Computed values

compound; space group; case; method; remark; result; experiment
BiVO4; P2/m; -; PBE+rVV10L; doubtful: it includes the strain energy of another functional's geometry; formation enthalpy -1.70 eV atom⁻¹; -
monoclinic CdMnTe₂ (cadmium manganese telluride); Cm; +0.75% biaxial strain in the (001) plane; PBE; -; electron effective mass m* 0.14 m0; -
tetragonal TiNb₂CN₂; I4mm; +6.75% shear strain between [001] and [100]; WC; -; density of electronic states g(E) within roughly 0.2 eV on either side of the Fermi level 0.411 states/eV per atom; -
Al3BAs4; P-43m; -; PBE+D4; -; "Hill shear modulus 50.85 GPa; Hill-averaged Young's modulus 126.2 GPa; C11 129.7 GPa; C12 57.21 GPa; C44 63.79 GPa"; -
FeCo3Pd2; P3m1; -; PBEsol; -; "unit cell dimension a 2.600 angstrom; unit-cell edge length c 24.84 angstrom; ρ 10.17 g/cm^3; ⟨d_NN⟩ 2.495 angstrom"; -
hexagonal CsGe₃VO₉; P-6c2; -; r2SCAN; -; magnetic moment 0.00 Bohr magnetons per atom; -
rhombohedral Ge₂ZrTiO₆; R3m; -2.4% uniaxial strain along [0001]; optB88-vdW; -; calculated minimum direct energy gap 2.773 eV; -
wurtzite AlSb; -; +0.5% biaxial strain in the (11-20) plane; GLLB-SC; -; reciprocal of the direction-averaged inverse hole effective mass 0.248 m0; unstrained AlSb (F-43m): hole mass = 0.4 m_e (mean value)
orthorhombic intermetallic Fe₅Co₃; Cmmm; +1.5% biaxial strain in the (001) plane; PBE; -; magnetic moment 2.28 Bohr magnetons per atom; -
orthorhombic ordered Ga₀.₇₅Al₀.₂₅P; Amm2; -; PBEsol; -; cell volume per atom 20.2 Å³ per atom; -
monoclinic InAl₂GaO₆ (indium aluminum gallium oxide); Cm; -; PBE; -; cell volume per atom 11.3 Å³ per atom; -
orthorhombic CsY₂CuS₄ (cesium yttrium copper sulfide); Cmcm; -; PBEsol; -; lowest optical phonon frequency at Γ (imaginary shown as negative) 52.34 cm-1; -